Calculated properties

Mo2SeTe3 (P-6m2) | DFT-LDA (remark: doubtful: it includes the strain energy of another functional's geometry) | formation energy from the elements -0.38 eV atom⁻¹
In4AlN5 (indium aluminum nitride) (C2/m) | DFT-LDA | calculated electronic band gap 0.53 eV